rhombohedral Co$_3$Ge$_2$ in R$\bar{3}$m by PBEsol -> magnetic moment per atom 0.18 Bohr magnetons per atom
hexagonal VPd$_3$ in P6$_3$/mmc by HISS (remark: doubtful: the cells may be in different spin or electronic states, so their differences needn't come from the stated change) -> magnetic moment per atom 0.61 Bohr magnetons per atom
monoclinic MoBr$_4$ in C2/m by rVV10 -> magnetic moment per atom 0.20 Bohr magnetons per atom
trigonal Ag$_2$CrO$_2$ in P$\bar{3}$m1, (10$\bar{1}$0) surface, film thickness 10.1 Å by HSE06 -> magnetic moment per atom 0.57 Bohr magnetons per atom
orthorhombic EuHfS$_3$ in Pnma, (001) surface, film thickness 12.9 Å by HISS -> magnetic moment per atom 1.40 Bohr magnetons per atom
TiCoAl$_2$, (11$\bar{2}$0)-oriented film, roughly 8 angstroms thick, using the ordered phase's crystallographic axes, outermost aluminum atoms replaced by copper by PBEsol -> magnetic moment per atom 0.39 Bohr magnetons per atom
IrCo7 in R-3m, (11-20) surface, 5.1 Å film by PBEsol -> magnetic moment per atom 1.53 Bohr magnetons per atom
hexagonal Eu in P6$_3$/mmc by r²SCAN -> magnetic moment per atom 8.06 Bohr magnetons per atom
tetragonal RuCoNiAl in I$\bar{4}$m2, (100) surface, film thickness 7.2 Å by PBEsol -> magnetic moment per atom 0.61 Bohr magnetons per atom
tetragonal TiMn$_2$Ga$_5$ in I4/mmm, (100) surface, film thickness 3.8 Å by PBEsol+SOC -> magnetic moment per atom 0.75 Bohr magnetons per atom
IrIn2BiO8 in Cmmm, (010) surface, 3.5 Å film by r²SCAN (remark: not the ground state) -> magnetic moment per atom 0.17 Bohr magnetons per atom
monoclinic MnBiS$_2$Br in C2/m by LDA (remark: not the ground state) -> magnetic moment per atom 1.00 Bohr magnetons per atom
Mn$_2$Hg$_5$, (100)-oriented film, thickness ≈ 10 Å, Ag substituted for the outermost Hg by PBEsol -> magnetic moment per atom 1.11 Bohr magnetons per atom
monoclinic CaNi$_2$F$_6$ in C2/m by BLYP -> magnetic moment per atom 0.44 Bohr magnetons per atom
hexagonal Co$_3$PdNi$_2$ in P$\bar{6}$m2 by r2SCAN+rVV10 -> magnetic moment per atom 1.25 Bohr magnetons per atom
rutile VO$_2$ in P4$_2$/mnm, (101) surface, film thickness 7.2 Å by r²SCAN -> magnetic moment per atom 0.33 Bohr magnetons per atom
tetragonal Nb$_5$Mo$_4$Co in P4/mmm, (110) surface, film thickness 6.8 Å by PBEsol -> magnetic moment per atom 0.04 Bohr magnetons per atom
monoclinic Hf$_2$Zr$_2$VSe$_{10}$ in C2/m, two-dimensional crystal, 2L by r2SCAN+D3(BJ) -> magnetic moment per atom 0.07 Bohr magnetons per atom
tetragonal Co$_2$PtPd in P4/nmm by GAM -> magnetic moment per atom 1.16 Bohr magnetons per atom
tetragonal CrW$_5$Pt$_2$ in P$\bar{4}$m2 by r²SCAN -> magnetic moment per atom 0.28 Bohr magnetons per atom
Cr4Ni in Fmmm, (010) surface, 5.8 Å film by PBEsol (remark: doubtful) -> magnetic moment per atom 0.04 Bohr magnetons per atom
rhombohedral NaGdSe$_2$ in R$\bar{3}$m by HSE06 -> magnetic moment per atom 1.75 Bohr magnetons per atom
monoclinic H$_4$MnS$_2$Cl$_2$ in C2/m by SCAN -> magnetic moment per atom 0.56 Bohr magnetons per atom
rhombohedral CrAlF$_6$ in R$\bar{3}$, (11$\bar{2}$0) surface, film thickness 7.4 Å by PBEsol -> magnetic moment per atom 0.38 Bohr magnetons per atom